Computed values

rev-vdW-DF2 predicts that the band of the umbrella of CH3 bonded to C (mixed with the wag of CH2 bonded to C and O; 2 modes per cell) at the reacting site after the step O-H* + SiMe3(OEt) → O-SiMe2(OEt)* + CH4 on Q³ α-cristobalite SiO2(101) surface (4.9 SiOH nm⁻²) (1.6 nm² surface cell) (remark: such values missed their lab check in r2SCAN+rVV10; the product may have lower forms) has a harmonic vibrational frequency (intensity-weighted average) of 1366 cm^-1.